First-principles data

Crystal	Symmetry	System	Theory	Result
Ge2Te	P21/m	-	rVV10	lattice constant a 4.230 Å; lattice constant b 4.098 Å; lattice constant c 10.33 Å; density 5.170 g/cm³; mean distance to the nearest neighbour 2.581 Å; mean distance from Ge to its 4 nearest neighbours 2.573 Å
Mg3Y3PtSi2	P31m	Zn substituting for Si, 1 in 12	r²SCAN	lattice constant a 7.237 Å; lattice constant c 4.250 Å; mean distance from the doped site to its 9 nearest neighbours 2.986 Å; change in volume per atom 0.220 %
YAgTe2O8	I-4	Se substituting for Te (site 1 of 2), 1 in 8	r²SCAN	lattice constant a 5.249 Å; lattice constant c 11.41 Å; mean distance from the doped site to its 4 nearest neighbours 1.663 Å; change in volume per atom -0.545 %
MoW3Nb3Ta	R3m, #160	vanadium-on-Ta substitution, 1/4 substitution	r²SCAN	lattice constant a 4.542 Å; lattice constant c 22.34 Å; mean distance from the doped site to its 14 nearest neighbours 2.955 Å; change in volume per atom -0.790 %